Computed values

MnNiZn (space group P$\bar{4}$m2, tetragonal) | DFT (r2SCAN) | strain at the best simple match to MgAl2O4(001) that keeps its symmetry 1.6 %